First-principles data

## SrHgIn$_{2}$Ge [I4mm, tetragonal]
r2SCAN results
remark: without LO-TO splitting
top optical phonon: 185 cm-1

## CoB [Pnma, orthorhombic], +0.8% equibiaxial strain in (001)
LDA results
density of states within about 0.2 eV of the Fermi level: 0.228 states/eV per atom